Computed values

rev-vdW-DF2 run on NH3* → NH2* + H* on EtCp-precovered Ru(0001) (1.9 EtCp/nm²), 1.59 nm² surface supercell (remark: this method missed its lab check on clean surfaces' barriers) finished: activation barrier from the adsorbed reactant = 1.11 eV, reverse activation barrier from the separately adsorbed products = 1.44 eV, energy of the transition state relative to the gas-phase reactant = 0.31 eV